Computed values

triclinic AgAlFBr3 (space group P1, No. 1) by PET-MAD-S 1.6 (machine-learned potential) (remark: without LO-TO splitting) → maximum zone-center phonon frequency (no LO-TO splitting) 749 cm^-1
triclinic Cd4Se2STe (space group P1, No. 1), P1 order with 80% unlike pairs by SCAN (remark: doubtful: it includes the strain energy of another functional's geometry) → configurational energy (Cm ordering taken as zero) -6.670 meV/atom